DFT results

Experiment gives TiS2 (C6, P-3m1) an optical gap of 0.7 eV (298 K, Ti1+xS2, x near 0). At the HISS level, TiS₂ (P4₂/mnm) (remark: doubtful) shows a calculated band gap of 0.6 eV. According to DFT-HSE06, AuRb (Fm3̄m) has a calculated band gap of 2.8 eV. At the r²SCAN+SOC level, Al₃Ir₂Fe (P4/mmm) shows a calculated band gap of 0.0 eV. At the DFT-HSE06 level, Zn₄CaSe₄Te (Imm2) shows a calculated band gap of 2.0 eV. According to DFT-HSE06, BaAgZn2Ga (Imm2) (at 3 GPa) has a calculated band gap of 0.0 eV. According to HSE12, Ag2LaAs2 (P-3m1) (on the lattice of Mg2LaAs2) has a calculated band gap of 0.0 eV. According to r²SCAN0, TiHfS₄ (P3̄m1) ((0001) biaxial strain, ε = +1.2%) has a calculated band gap of 2.0 eV. According to GW (G0W0@HSE06), CoAuS₂ (R3̄m) has a calculated band gap of 1.7 eV. According to BLYP+U, ZnBi2F8 (C2/m) has a calculated band gap of 4.9 eV. According to DFT-PBEsol, Sr₅BaSi₂O₁₀ (Fmm2) ((001) biaxial strain, ε = -3.6%) has a calculated band gap of 3.6 eV. At the DFT-HSE06 level, Al₃PtLu₂ (R3̄m) shows a calculated band gap of 0.0 eV. At the HSEsol level, Zr₄B₂SnGe (P6̄m2) (in the unit cell of Nb₄B₂SnGe) shows a calculated band gap of 0.0 eV.